Within harmonic transition-state theory on r2SCAN+rVV10//rev-vdW-DF2, the reaction CH3NH* → CH2NH* + H* on Co(0001) (remark: the same calculation in rev-vdW-DF2 missed its lab check on barriers) is found to have a decadic logarithm of the forward rate coefficient in s⁻¹ at 200 °C of 7.9, a decadic logarithm of the forward rate coefficient in s⁻¹ at 300 °C of 8.8, a decadic logarithm of the forward rate coefficient in s⁻¹ at 400 °C of 9.4 and a log10 of the site-normalized backward rate constant in s⁻¹ at unit coverages, 300 °C of 6.9.
The extrinsic stacking fault (ESF) on (111) in SiC (silicon carbide) [F-43m] (with a periodicity of 48 Å) was studied in TASK on r2SCAN geometries (remark: not checked against measurements; a shift away from the gap comes only from the repetition; not converged with the faults' spacing), where its computed band gap reduction equals 0.021 eV, its valence band edge shift with respect to the perfect crystal equals 0.061 eV and its CBM shift relative to the perfect crystal equals 0.040 eV.
Within B3LYP-D4/C-PCM, the aqueous cleavage of the Si-Cl bond of SiCl2(OH)-Cl by F⁻ (3 further explicit waters, etchant at 1 mol/L, associative path) (remark: this method missed its lab check) is found to have a Gibbs free energy at 25 °C of the upper point relative to the lower point (points taken from the ωB97M-V barrier) of 46.0 kJ mol⁻¹.
gaseous PbBr⁻ (triplet, anion of: lead monobromide) was studied in ωB97X-D3(BJ), where its zero-point energy EZP equals 0.010 eV and its vibrational constant ωe equals 165 cm^-1.
Randomly distributed substitutional Cl on N sites in Mo2N (dimolybdenum nitride) [I4_1/amd] (N-site fraction 19%, overall site fraction 6.2/100) was studied in PBEsol (remark: the perfect host distorts too; even the perfect host changes shape in PBEsol, so it may not keep this structure; a cell changed shape, which a film might not allow; not fully relaxed), where its typical Cl–Cl nearest-neighbor distance equals 4.12 Å, its typical interatomic distance from chlorine to the closest nitrogen atom equals 2.71 Å, its typical interatomic distance from chlorine to the closest molybdenum atom equals 2.31 Å, its typical N–N nearest-neighbor distance equals 2.82 Å, its typical interatomic distance from nitrogen to the closest molybdenum atom equals 2.05 Å and its typical Mo–Mo nearest-neighbor distance equals 2.70 Å.
Within HSE06 on r2SCAN geometries, an O atom (bonded to 2 In and 1 Ga at 1.97 to 2.08 Å) in amorphous InGaZnO4 (defect-free, quenched sample 2) (remark: such values missed their lab check; a learned potential made the glass) is found to have a ¹⁷O NMR quadrupolar coupling parameter C_Q of 3.65 MHz.
Mo(110) with one in four surface atoms substituted by Ag was studied in PBEsol (remark: the added element's arrangement is assumed), where its workfunction equals 4.72 eV.
Within PBEsol on HSE06 geometries, the point defect O_i in bixbyite indium(III) oxide [Ia-3] (charge -1, spin 1/2, about C1 symmetry, nucleus: In with 7 O at 2.15 to 2.42 Å, 2.15 Å from the atom with the most spin) (remark: this charge is never the stable one; the isotropic part lacks core polarization) is found to have a ¹¹⁵In isotropic hyperfine constant of -96.5 MHz and a ¹¹⁵In anisotropic HF coupling A_aniso (A∥ = A_iso + 2A_aniso) of -2.45 MHz.
Within ωB97M-V/SMD//B3LYP-D4, Si–O scission (cluster: Si(OSiH3)2(CH3)-OSiH3, model for: low-k SiCOH, etchant: aq. HF with H3O⁺) (1 M pre-complexed etchant, +3 explicit H2O, direct reaction, no adduct formed) (remark: this method missed its lab check) is found to have a maximum Gibbs energy rise from the reactants or any minimum to a later transition state at 25 °C of 82.6 kJ mol⁻¹ and a lg(k/s⁻¹) per bond from Eyring theory at 25 °C and c(preassociated etchant) = 1 mol/L of -1.7.
Within HSEsol, the H_i–V_C pair in cubic diamond (carbon) (ground-state structure at each charge state q) is found to have an acceptor level (0/−) above Ev of 2.29 eV, a rate of change with pressure of ET − EV for the (0/-1) level of -2 meV/GPa and a shift per unit pressure of the (0/-1) trap depth measured from the conduction band edge, EC − ET of 7 meV/GPa.
the aqueous cleavage of the Si-N bond of Si(NH2)3-NHSiH3 (a cluster model of silicon nitride) by HO2⁻ (keeping its O-O bond) (3 additional explicit water molecules, 1 M etchant, associative mechanism) was studied in ωB97M-V/SMD//B3LYP-D4 (remark: this method missed its lab check; ωB97M-V's Si-N barriers are far below those from measured etch rates), where its gas-phase ΔEel part of the activation Gibbs energy at 25 °C equals -24.7 kJ mol⁻¹, its contribution of implicit solvation to the free energy of activation at 25 °C equals 20.0 kJ mol⁻¹, its ZPE contribution to ΔG‡ at 25 °C equals 8.5 kJ mol⁻¹, its thermal enthalpy contribution to the Gibbs free energy of activation at 25 °C equals -5.9 kJ mol⁻¹ and its entropic component of the activation free energy (−TΔS, 25 °C) equals 64.8 kJ mol⁻¹.
Within rev-vdW-DF2, CH3NHC on Ni-terminated delta-Ni2Si(100) (axes b < a < c) is found to have a nearest surface Ni distance from adsorbate C of 1.89 Å, a nearest surface Si distance from adsorbate C of 1.91 Å, a nearest surface Ni distance from adsorbate N of 2.03 Å, a maximum C–N bond distance in the adsorbate of 1.48 Å, a d(N–H) in the adsorbate of 1.02 Å and a d(C–H) in the adsorbate of 1.10 Å.
Within ωB97X-D3(BJ), gaseous Si(CH3)2(N(CH3)2)(OSi(NH2)3) is found to have a μ of 1.14 D.
Within r2SCAN+rVV10, an SnS-type monolayer of GeS (at +4% biaxial strain, relaxed from a polar start) (remark: not checked against measurements) is found to have a normal component of the 2D stress tensor along armchair (tension-positive convention) of 1.14 N/m and a 2D normal stress along the zigzag axis (tension positive, compression negative) of 2.30 N/m.
Within ωB97X-D3(BJ), the gas-phase silylation SiH3Cl + SiH4 → Si2H6 + HCl is found to have a ΔSr(T = 298 K, P = 1 bar) of 4.7 J/(mol K) and a ΔZPVE from reactants to products of -4.7 kJ mol⁻¹.
The reaction [C2H3O2]* + Ru(EtCp)2 → EtCp* + [C2H3O2]Ru(EtCp) (Ru(EtCp)2 = bis(ethylcyclopentadienyl)ruthenium) at a full inhibitor layer of acetic acid (bound by AcOH + OH* → C2H3O2* + H2O; 3.4 per nm²), less one molecule per cell, on a-SiO2 with a surface OH coverage of 4.1 per nm² (10 Pa gas pressure, 1.45 nm² cell) was studied in transition-state theory on HSE06-D3(BJ)//r2SCAN+rVV10 (remark: not checked against measurements; from a constrained structure, not a true saddle; one patch of a glass that a learned potential made; the slab has a lower form; with estimated vibrations), where its log10(r_net / s⁻¹) per site at 150 °C, competing reactions neglected equals -34.4, its log10(r_net / s⁻¹) per site at 250 °C, competing reactions neglected equals -28.5 and its log10(r_net / s⁻¹) per site at 350 °C, competing reactions neglected equals -24.4.